Computed values

Mg3S2Se (space group Cc) by LDA → theoretical max. energy gap near EF 2.717 eV, theoretical ε(lowest unoccupied) − ε(highest occupied) 2.717 eV
Mn₄IrCoSi₂ (space group No. 115) by PBEsol → density of electronic states g(E) within roughly 0.4 eV on either side of the Fermi level 0.648 states/eV per atom, spin polarisation near the Fermi level 73.52 %, largest local magnetic moment (spin contribution) 2.614 μ_B
Cu₂GeTe₃ (space group No. 1), neutral Te_Ge (site 3 of 4), 24-site supercell, all Δμ = 0 relative to the elemental phases by LDA → energy of formation 1.06 eV
BaCoGa₆ (space group No. 123), Zn_Ga (next to 5 Ga), 4.17% Zn doping by PBEsol → density of electronic states g(E) within roughly 0.4 eV on either side of the Fermi level 0.519 states/eV per atom
Ir₃Pt (space group No. 166) by HSE06 → density of electronic states g(E) within roughly 0.2 eV on either side of the Fermi level 0.739 states/eV per atom, mean Fermi speed 7.023 10⁵ m/s
LuVO₃ perovskite, (001) surface plane, film thickness 5.1 Å by r2SCAN → electron affinity χ 3.36 eV
Hf₃PdNiSi₃ (space group No. 38), neutral Pd_Hf (next to 6 Hf, 4 Pd and 5 Si), 48 atoms/cell by HSE12 → density of electronic states g(E) within roughly 0.4 eV on either side of the Fermi level 0.284 states/eV per atom
Ba2Mg6Sn3 (space group P31m), Cd substituting for Mg (7-fold site), 1 in 18 by MS2 → density of electronic states g(E) within roughly 0.4 eV on either side of the Fermi level 0.350 states/eV per atom